Computed values

compound & symmetry & functional & remark & enthalpy of mixing ΔH$_{mix}$ from the F-43m end members MnRhCoSi and MnRhIrSi [meV atom⁻¹] \\
\hline
Ir$_3$CoRh$_4$Mn$_4$Si$_4$ & No. 215 & r²SCAN+rVV10 & doubtful: it includes the strain energy of another functional's geometry & -0.856 \\